First-principles data

PBEsol predicts that the neutral point defect V(Ru) in ScRu2Ge2 (space group I4/mmm) (25-atom cell) has a DOS within ~0.4 eV of EF of 0.652 states/eV per atom.

PBEsol predicts that the neutral point defect V(Ag) (site 3 of 3) in Ca4Ag3Bi8 (space group P-4m2) (30-atom cell) has a DOS within ~0.4 eV of EF of 0.560 states/eV per atom.